Compound; System; Method; Remark; NQCC C_Q for ¹⁷O [MHz]
glassy InGaZnO4; "O atom (bonded to 2 Ga and 1 Zn; 2.72 Å from the defect) at an O vacancy (charge 0; the missing O was bonded to 1 In, 2 Ga and 1 Zn; nearest metals Ga at 1.5 Å, Ga at 1.7 Å, Zn at 2.2 Å, In at 2.4 Å and Ga at 3.5 Å)"; LAK on r²SCAN geometries; "such values missed their lab check; a learned potential made the glass"; 5.57